First-principles data

Calculations on Bi2Ge2TeSe2S2 (P-3m1) with r²SCAN+D4 yield a density ρ of 6.48 g/cm^3 and an energy above the convex hull of competing phases of 94 meV atom⁻¹.
Calculations on Ni11Zn (C2/m) (transition: Curie) with PBE force theorem, mean field yield a mean-field Curie temperature from the magnetic force theorem of 325 K.